Calculated properties

Calculations on a (1 1 0) slab of orthorhombic Ge1 I3 In1 [Cmcm] (4.1-Å-thick slab) with PBEsol (remark: doubtful: the cell's symmetry or starting geometry may have kept it from a lower structure) yield a calculated lowest direct bandgap of 1.007 eV.

Calculations on a (10-10) slab of rhombohedral Mg5Zn intermetallic [R32] (6.2-Å-thick slab) with HISS yield an E_vac − E_F of 3.43 eV.

Calculations on an antimony atom occupying a silicon lattice site (Sb_{Si}) (9-fold site) in hexagonal magnesium rhodium silicide (MgRh6Si4) [P-6m2] (1/12 substitution) with r2SCAN-L (remark: doubtful: it includes the strain energy of another functional's geometry) yield a substitution energy of 1.43 eV.

With LDA, we obtain for monoclinic lanthanum cobalt carbide (LaCoC) [P2_1/c] an atomic volume of 14.9 Å^3/atom.

Calculations on a gadolinium atom occupying a barium lattice site (Gd_{Ba}) in B8 barium oxide (1/18 substitution) with HSE06 (remark: doubtful) yield a substitution energy of -0.15 eV.

With PBEsol, we obtain for tetragonal As1 Sc4 Se3 [I4/mmm] a formation energy from the elements of -1.65 eV atom⁻¹.

With MACE-MPA-0 (machine-learned potential), we obtain for Na2CuCl3 [I4/mmm] an incompressibility of 25 GPa.

Calculations on a neutral manganese monovacancy (V_{Mn}) (12-fold site) in tetragonal LaMn12 intermetallic [I4/mmm] (26-atom host supercell, Mn-rich regime) with BEEF-vdW (remark: doubtful: it includes the strain energy of another functional's geometry) yield an E_form of 1.28 eV.

With r2SCAN, we obtain for orthorhombic VCr3Fe10 intermetallic [Amm2] (remark: doubtful) a density of states N(E) averaged over approximately E_F ± 0.4 eV of 0.661 states/eV per atom, a spin polarisation near the Fermi level of -11.64 % and a maximum site-projected spin moment of 2.788 μB.

Calculations on a (11-20) slab of trigonal lanthanum yttrium copper silicide (LaYCu2Si2) [P-3m1] (8.3-Å-thick slab) with AM05 (remark: doubtful: the cells may differ in a second way, such as a distortion that only some of them made, so their differences needn't come from the stated change) yield a density of states N(E) averaged over approximately E_F ± 0.2 eV of 0.422 states/eV per atom.

Calculations on a (010) surface slab of gadolinium monosilicide (approximately 8 Å thick, with Zr on the outermost Gd sites) with PBEsol yield a total magnetic moment per atom of 1.77 μ_B/atom.

With BLYP, we obtain for monoclinic TaTi2Ni3Al18 intermetallic [C2] a density of states N(E) averaged over approximately E_F ± 0.4 eV of 0.389 states/eV per atom.

Calculations on orthorhombic SrZn2InGa intermetallic [Imm2] with PBEsol (remark: without LO-TO splitting) yield an ω_max(Γ) of 210 cm-1.

With HSE06, we obtain for a (1 0 0) slab of tetragonal La4Ag3Sn intermetallic [I4/mmm] (10.8-Å-thick slab) an E_vac − E_F of 2.96 eV.

Calculations on a neutral Sr vacancy in Sr2BiF2 [I4/mmm] (25-atom cell, from the pure elements) with HSE06 (remark: doubtful: it includes the strain energy of another functional's geometry) yield an E_form of 3.93 eV.

Calculations on tetragonal ditantalum silicide [I4/mcm] with HSE06 yield a density of states N(E) averaged over approximately E_F ± 0.4 eV of 0.432 states/eV per atom.

With r2SCAN, we obtain for TaNbMoP3 [Amm2] a density of states N(E) averaged over approximately E_F ± 0.2 eV of 0.289 states/eV per atom.

Calculations on a (10-10) slab of rhombohedral La4AgZn2Al intermetallic [R-3m] (4.6-Å-thick slab) with r2SCAN+SOC yield an E_vac − E_F of 2.77 eV.

Calculations on a manganese atom occupying a titanium lattice site (Mn_{Ti}) in LiNbO3-type magnesium titanate (12.5% Mn substitution) with AM05+U yield a net spin magnetic moment per cell of 3 μB and a maximum site-projected spin moment of 3.026 μB.

Calculations on trigonal Al2 As1 Ga4 P5 [P3m1] with DD-RSH-CAM yield a calculated largest energy gap near the Fermi level of 2.084 eV and a calculated energy separation between the highest filled and lowest empty states of 2.084 eV.

Calculations on a (10-10) slab of hexagonal Se2 Te1 Zn3 [P6_3mc] (3.5-Å-thick slab) with MACE-MPA-0 (machine-learned potential) yield a surface formation energy of 0.18 J m-2.

With HSE06, we obtain for monoclinic rubidium sodium copper antimonide (RbNaCuSb) [P2_1/m] a conduction-band effective mass of 0.27 m_0.

Calculations on tetragonal PdCu8 intermetallic [I4/mmm] with r2SCAN yield a calculated E_g of 0.00 eV.

With r2SCAN, we obtain for a neutral As vacancy in Ba5As2 [P-1] (28-atom cell) a mean outward NN displacement Δr around the defect of 0.131 angstrom and a maximum host-atom displacement of 0.262 angstrom.

With PBEsol+DMFT, we obtain for a cobalt atom occupying an aluminum lattice site (Co_{Al}) in G-phase MnAl12 (8.33% Co substitution) a maximum long-time d-shell magnetic moment in the paramagnetic phase of 0.504 μB and a maximum short-time (τ = 0) d-shell moment of 1.968 μB.

Calculations on a (0 0 1) slab of tetragonal ScW intermetallic [P4/nmm] (15.0-Å-thick slab) with SOGGA yield a calculated E_g of 0.00 eV.

Calculations on a (0 0 1) slab of monoclinic FePt2Ni6 intermetallic [C2/m] (14.4-Å-thick slab) with HSE06 yield an E_vac − E_F of 4.71 eV.

With vdW-DF-C09, we obtain for trigonal Ga2 Ge1 La1 Si1 [P3m1] (remark: doubtful: it includes the strain energy of another functional's geometry) an energy of mixing ΔE_mix (reference states: LaGa2Ge2 and LaGa2Si2, both in space group P-3m1) of -0.923 meV per atom.

Calculations on the (001) surface of Pt8Te [I4/mmm] (7.9 Å film) with r2SCAN yield a density of states N(E) averaged over approximately E_F ± 0.2 eV of 1.078 states/eV per atom.

With HSE12, we obtain for a neutral oxygen monovacancy (V_{O}) (next to 2 Co and 1 Ni) in rhombohedral cobalt nickel oxide (Co3NiO8) [R-3m] (simulation box of 24 atoms) a net spin magnetic moment per cell of 6 μB and a maximum site-projected spin moment of 1.146 μB.

With PBEsol, we obtain for Hg substituting for In in Mg2InBi [Pmmn] (1 in 8) a density of states N(E) averaged over approximately E_F ± 0.4 eV of 0.446 states/eV per atom.

Calculations on tetragonal Mn3FeNi2 intermetallic [P4/mmm] with PBEsol yield a total magnetic moment per atom of 1.95 μ_B/atom.